Q: What does r2SCAN meta-GGA give for a (112)-oriented surface of tetragonal GeS2Sr4 (I41/amd, #141)?
A: The E_surf is 0.66 J m⁻².

Task: estimate the r2SCAN meta-GGA result for a (110)-oriented surface of tetragonal HfN3Ti2 (I4/mmm, #139).
Answer: E_surf 1.50 J m⁻²

Q: What does r2SCAN meta-GGA give for a (101)-oriented surface of tetragonal Au2O3Si (P41, #76)?
A: The E_surf is 0.62 J m⁻².

Q: What does r2SCAN meta-GGA give for a (02-21)-oriented surface of rhombohedral O13Sc2Zr5 (R3, #146)?
A: The E_surf is 1.38 J m⁻².

Task: estimate the r²SCAN+rVV10 result for a (100)-oriented surface of chalcopyrite lithium indium telluride (remark: perhaps lowered by a distortion).
Answer: E_surf 0.52 J m⁻²

Task: estimate the r2SCAN meta-GGA result for the (11-1) surface of In8Ga16PN23 (Pm).
Answer: E_surf 1.57 J m⁻²

Q: What does r2SCAN meta-GGA give for a (110)-oriented surface of triclinic Bi7HfO48PdSc7Sr16 (P-1, #2)?
A: The E_surf is 1.18 J m⁻².

Q: What does r2SCAN meta-GGA give for a (110)-oriented surface of tetragonal Nb3S4Se2 (P42/n, #86)?
A: The E_surf is 0.44 J m⁻².

Q: What does r2SCAN meta-GGA give for a (20-1)-oriented surface of monoclinic FePd6 (C2/m, #12)?
A: The E_surf is 1.86 J m⁻².

Task: estimate the r2SCAN meta-GGA result for a (0001)-oriented surface of rhombohedral Al3O6Ru (R3, #146).
Answer: E_surf 1.70 J m⁻²

Q: What does r2SCAN meta-GGA give for a (001)-oriented surface of tetragonal AgHg3Pd4 (P4/mmm, #123)?
A: The E_surf is 1.18 J m⁻².

Task: estimate the r2SCAN meta-GGA result for the (010) surface of Na6(BO4)(BO3) (P-1).
Answer: E_surf 0.53 J m⁻²

Q: What does r²SCAN+rVV10 give for the (211) surface of ZrTaOs2 (Fm-3m)?
A: The E_surf is 2.70 J m⁻².

Q: What does r2SCAN meta-GGA give for a (101)-oriented surface of tetragonal CaCuN (P42/mmc, #131)?
A: The E_surf is 1.26 J m⁻².

Task: estimate the r2SCAN meta-GGA result for a (110)-oriented surface of ε-dititanium nitride (P42/mnm, #136).
Answer: E_surf 2.52 J m⁻²

Task: estimate the r2SCAN meta-GGA result for a (01-18)-oriented surface of rhombohedral Ba4BiCe2NbO12 (R-3, #148).
Answer: E_surf 0.75 J m⁻²